{"formula": "Sr-doped polar orthorhombic (Pca2_1) Hf0.5Zr0.5O2 with Sr on 3.12% of cation sites, compensating vacancies on 1.56% and uncompensated vacancies on 1.56% of the O sites", "case": "zero stress, single Zr16Hf15SrO62 SQS, homogeneous polarization switching via Pbcm, O ions crossing the cation planes", "xc": "r²SCAN+rVV10", "mean travel of the anions relative to the cations [Å]": 0.710, "effective charge of an anion over its travel [e]": -2.02}
{"formula": "N diffusion along the coincidence interface of Ru(0001) with N-terminated wurtzite AlN(000-1)", "case": "commensurate 4:3 interface supercell, rotated 30°, AlN strained 0.5%/0.5%", "xc": "RPBE", "remark": "the same calculation in r2SCAN missed its lab check; an idealized interface", "activation energy including any defect formation (along [2-1-10]) [eV]": 1.14, "activation energy including any defect formation (along [01-10]) [eV]": 1.14, "activation energy in the easiest direction minus the bulk's [eV]": 0.27, "activation energy in the easiest direction minus the bulk's, plus the segregation energy [eV]": -0.35}
{"formula": "Ge", "case": "S(Ge)–B(Ge), spin magnetic moments of 0 and 1 μB in charge states +1 and 0, respectively", "xc": "HISS", "mass-weighted displacement ΔQ between the charge states (+1/0) [amu^½ Å]": 3.84, "largest displacement of an atom between the charge states (+1/0) [Å]": 0.31}
{"formula": "Si2CN4", "sg": "Aea2", "case": "Ca on Si's site, with chemical potentials relative to the elements of -4.06 eV for Ca and -2.98 eV for Si", "xc": "r²SCAN with HSE06 band edges", "remark": "the host itself is unstable; the chemical potentials are unsure; not converged with the cell's size; not checked against measurements", "formation energy with Fermi level at valence band top (charge -2) [eV]": 8.81, "formation energy with Fermi level in mid gap [eV]": 3.04}